According to DFT-PBE, GaAl2SbAs2 (space group P3m1) has a density of 4.239 g/cm³, a mean distance to the nearest neighbour of 2.517 Å, a lattice constant a of 4.180 Å, a lattice constant c of 10.23 Å and a mean distance from the Sb site to its 4 nearest neighbours of 2.635 Å.
At the DFT-PBEsol level, cubic perovskite potassium manganese fluoride ((001) in-plane biaxial strain of +2%) shows a density of 3.340 g/cm³, a mean distance to the nearest neighbour of 2.272 Å, a shortest distance from K to its first shell of neighbours of 2.968 Å, a longest distance from K to its first shell of neighbours of 3.017 Å and a strain normal to the (001) plane of -1.337 %. Experiment gives unstrained KMnF3 (cubic perovskite, Pm-3m) a density of 3.409 g/cm³ (298 K, X-ray density).
According to DFT (LDA), Ga3AlAs4 (space group Cm) has a density of 5.025 g/cm³, a mean distance to the nearest neighbour of 2.428 Å, a lattice constant a of 14.74 Å, a lattice constant b of 3.960 Å, a lattice constant c of 6.852 Å and a β of the conventional cell of 117.7 °.
According to DFT-PBE, Sr2TiPbO6 (space group Fm-3m) has a density of 6.306 g/cm³, a mean distance to the nearest neighbour of 2.168 Å, a lattice constant a of 8.215 Å and a mean distance from the Sr site to its 12 nearest neighbours of 2.906 Å.
According to DFT-PBEsol, wurtzite cadmium oxide has a density of 6.573 g/cm³, a mean distance to the nearest neighbour of 2.189 Å, a lattice constant a of 3.635 Å, a lattice constant c of 5.671 Å and a mean distance from the Cd site to its 4 nearest neighbours of 2.195 Å. In experiments on CdO (rock-salt, Fm-3m), the density is 8.15 g/cm³.
According to DFT-PBE, BaTiO3 (space group P63/mmc) has a density of 5.148 g/cm³, a mean distance to the nearest neighbour of 2.167 Å, a lattice constant a of 5.841 Å, a lattice constant c of 5.092 Å and a mean distance from the Ti site to its 6 nearest neighbours of 1.977 Å. Experiment gives BaTiO3 (perovskite, P4mm) a density of 6.02 g/cm³.
At the DFT-PBEsol level, cubic perovskite cesium cadmium fluoride (space group No. 221) ((001) in-plane biaxial strain of +2%) shows a density of 5.521 g/cm³, a mean distance to the nearest neighbour of 2.422 Å, a shortest distance from Cs to its first shell of neighbours of 3.163 Å, a longest distance from Cs to its first shell of neighbours of 3.215 Å and a strain normal to the (001) plane of -1.305 %. In the lab, unstrained CsCdF3 (perovskite (cubic), Pm-3m) shows a density of 5.639 g/cm³ (298 K, X-ray).
At the DFT-PBEsol level, Sc4YN5 (space group No. 166) shows a density of 4.785 g/cm³, a mean distance to the nearest neighbour of 2.264 Å, a lattice constant a of 3.216 Å, a lattice constant c of 39.38 Å and a mean distance from the Y site to its 6 nearest neighbours of 2.355 Å.
According to DFT-r2SCAN, ordered Hf0.25Zr0.75Se2 (space group No. 38) has a density of 6.245 g/cm³, a mean distance to the nearest neighbour of 2.668 Å, a lattice constant a of 4.637 Å, a lattice constant b of 9.219 Å, a lattice constant c of 13.48 Å and a mean distance from the Se site to its 2 nearest neighbours of 2.671 Å.
At the DFT-PBEsol level, BaSnO2Cl2 (space group No. 99) shows a density of 5.056 g/cm³, a mean distance to the nearest neighbour of 2.523 Å, a lattice constant a of 3.908 Å, a lattice constant c of 7.720 Å and a mean distance from the Sn site to its 4 nearest neighbours of 2.084 Å.
According to DFT-PBE, ordered Ga0.5Al1.5O3 (space group No. 146) has a density of 4.513 g/cm³, a mean distance to the nearest neighbour of 1.887 Å, a lattice constant a of 4.872 Å, a lattice constant c of 13.24 Å and a mean distance from the Ga site to its 6 nearest neighbours of 2.025 Å.
At the DFT-r2SCAN level, Ga2NAs (space group No. 115) shows a density of 5.747 g/cm³, a mean distance to the nearest neighbour of 2.140 Å, a lattice constant a of 3.608 Å, a lattice constant c of 5.069 Å and a shortest distance from Ga to another atom of 2.066 Å.